Simulation summary

ZrAu₂Ga (Fm-3m) was studied in DFT-r2SCAN (remark: doubtful), where its density of states within about 0.2 eV of the Fermi energy equals 0.337 states/eV per atom.

Within WC+SOC, the (010) surface of TiMo3 (Cmmm) (11.2 Å film) is found to have a density of states within about 0.2 eV of the Fermi energy of 1.065 states/eV per atom.

A (110)-oriented film of Pt₂Ag₃ (about 9 Å thick ({210} on the underlying cubic axes)) was studied in DFT-PBEsol, where its density of states within about 0.2 eV of the Fermi energy equals 0.590 states/eV per atom.

Zr₅Ru (C2/m) was studied in DFT (LDA), where its density of states within about 0.2 eV of the Fermi energy equals 1.242 states/eV per atom.

Within DFT (LDA), a (100)-oriented film of Ir₃Ni (about 8 Å thick, with Pt for the outermost Ir) is found to have a density of states within about 0.2 eV of the Fermi energy of 1.334 states/eV per atom and a largest atomic spin magnetic moment of 0.002 μB.

CaPtAs (P-6m2) was studied in r²SCAN+rVV10, where its density of states within about 0.2 eV of the Fermi energy equals 0.433 states/eV per atom and its mean magnitude of the group velocity on the Fermi surface equals 6.425 10⁵ m/s.

Within DFT (LDA), NbGeAs (P4/nmm) is found to have a density of states within about 0.2 eV of the Fermi energy of 0.317 states/eV per atom.

The (10-10) surface plane of Y₃PdIn₂Al₃ (P-62m) (6.2 Å film) was studied in DFT-HSE06, where its density of states within about 0.2 eV of the Fermi energy equals 0.707 states/eV per atom.